Simulation summary

Q: What does HSE06 with spin-orbit coupling where it matters, over all directions give for As2 Ca1 Ga1 O2 Sc1 Zn1 in #160 (carriers: electrons)?
A: The effective mass of electrons is 0.45 mₑ.

Task: estimate the r2SCAN, without spin-orbit coupling, over all directions result for Ag2CdSiS4 in I-42m.
Answer: effective mass of electrons 0.23 mₑ

Q: What does HSE06 with spin-orbit coupling where it matters, over all directions give for Al1 As1 O2 Si1 Y2 Zn1 in #160?
A: The effective mass of electrons is 0.31 mₑ.

In experiments on As2Se3 (phase not stated), the electron mass is 0.36 m_e.
Q: What does HSE06 with spin-orbit coupling where it matters, over all directions give for As<sub>2</sub>Se<sub>3</sub> (diarsenic triselenide) in #12 (carriers: electrons)?
A: The effective mass of electrons is 0.18 mₑ.

Task: estimate the r2SCAN, without spin-orbit coupling, over all directions result for C1 Cd2 Hf1 N4 in #164.
Answer: effective mass of electrons 0.41 mₑ

Q: What does HSE06 with spin-orbit coupling where it matters, over all directions give for ScAlCO in R-3m?
A: The effective mass of electrons is 0.48 mₑ.

Q: What does HSE06 with spin-orbit coupling where it matters, over all directions give for Be2 P2 Se1 Sn1 in #119?
A: The effective mass of electrons is 0.42 mₑ.

Task: estimate the r2SCAN meta-GGA result for Cd1 Ga2 Li2 O5 in #21.
Answer: effective mass of electrons 0.46 mₑ

Q: What does HSE06 with spin-orbit coupling where it matters, over all directions give for BeGeP2 in I-42d?
A: The effective mass of electrons is 0.43 mₑ.

Q: What does HSE06 with spin-orbit coupling where it matters, over all directions give for Al3 C3 Sc1 in #194?
A: The effective mass of electrons is 0.37 mₑ.

Q: What does HSE06 with spin-orbit coupling where it matters give for BiSbS3 in Pnma (carriers: electrons)?
A: The effective mass of electrons is 0.56 mₑ.

Task: estimate the r2SCAN meta-GGA result for Li2GaGeO3N in Ama2.
Answer: effective mass of electrons 0.38 mₑ

Q: What does r2SCAN, without spin-orbit coupling, over all directions give for TiSnO3 in P-31c?
A: The effective mass of electrons is 2.29 mₑ.

Task: estimate the HSE06 with spin-orbit coupling where it matters, over all directions result for As2 Br2 Mg1 in #166.
Answer: effective mass of electrons 0.36 mₑ

Measurements on SiC (α, P63mc) find an electron mass of 0.6 m_e (averaged effective mass).
Q: What does r2SCAN, without spin-orbit coupling, over all directions give for SiC (carborundum) in #58?
A: The effective mass of electrons is 0.37 mₑ.

Q: What does HSE06 with spin-orbit coupling where it matters, over all directions give for ordered Ga<sub>0.5</sub>Al<sub>0.5</sub>SiAs in #186?
A: The effective mass of electrons is 0.37 mₑ.

Q: What does r2SCAN meta-GGA give for SnP<sub>2</sub>O<sub>7</sub> (stannic pyrophosphate) in #176?
A: The effective mass of electrons is 0.66 mₑ.

Q: What does HSE06 with spin-orbit coupling where it matters, over all directions give for Ca2ZrSnN4 in R-3m?
A: The effective mass of electrons is 0.51 mₑ.

Q: What does HSE06 with spin-orbit coupling where it matters give for ordered In<sub>0.25</sub>Ga<sub>0.75</sub>O<sub>2</sub>H in #6?
A: The effective mass of electrons is 0.32 mₑ.

Task: estimate the HSE06 with spin-orbit coupling where it matters, over all directions result for Th<sub>3</sub>N<sub>4</sub> (trithorium tetranitride) in #220.
Answer: effective mass of electrons 0.63 mₑ

Q: What does HSE06 with spin-orbit coupling where it matters, over all directions give for CdIn3AsSe4 in C2221?
A: The effective mass of electrons is 0.13 mₑ.

Task: estimate the HSE06 with spin-orbit coupling where it matters, over all directions result for ordered BeSn<sub>0.5</sub>Si<sub>0.5</sub>P<sub>2</sub> in #115.
Answer: effective mass of electrons 0.34 mₑ

Q: What does r2SCAN, without spin-orbit coupling, over all directions give for Ag2 O4 Si1 Zn1 in #82?
A: The effective mass of electrons is 0.34 mₑ.

Task: estimate the r2SCAN, without spin-orbit coupling, over all directions result for C1 Hf1 N3 Na1 in #67.
Answer: effective mass of electrons 0.60 mₑ